Calculated properties

Task: estimate the PBE0-D3(BJ) result for the gas-phase reaction Zn(OMe)2 → Zn(OMe) + OMe.
Answer: Zn-O bond length to the leaving ligand in the reactant 1.752 Å, total Mayer-Wiberg bond order to the leaving ligand 0.48, relaxed force constant of the breaking bond 369 N/m, total Bader charge of the departing ligand in the reactant complex -0.61 e and electronic dissociation energy to unrelaxed fragments 343 kJ/mol